First-principles data

| crystal | symmetry | system | method | result |
|---|---|---|---|---|
| WSTe | P3m1 | - | PBE+rVV10L | V/N 21.8 A^3/atom |
| buetschliite (K2CaC2O6) | - | -3% biaxial strain in the (0001) plane | r2SCAN meta-GGA | strain component in the direction normal to (0001) 3.843 % |